Calculated properties

formula; case; method; remark; log10 of the rate per vacant site in s⁻¹ for barrier crossing from the gas phase, 1 Torr and 25 °C; log10 of the rate per vacant site in s⁻¹ for barrier crossing from the gas phase, 1 Torr and 250 °C; log10 of the rate per vacant site in s⁻¹ for barrier crossing from the gas phase, 1 Torr and 600 °C; log10(k/s⁻¹) from the adsorbed state at 25 °C; log10(k/s⁻¹) from the adsorbed state at 250 °C; log10(k/s⁻¹) from the adsorbed state at 600 °C
hydroxylated α-cristobalite SiO2(101) with 4.9 single silanols per nm²; "etch step (*CH2)(*O)2SiF + H2O(g) → (*O)2SiF(OH) + *CH3 (H2O breaking the Si-C back bond; CH2 in place of one of the site's O neighbours), 1.63 nm² cell"; transition-state theory on r2SCAN+rVV10; this method missed its lab check on barriers; -27.9; -15.2; -8.2; -26.3; -9.8; -1.0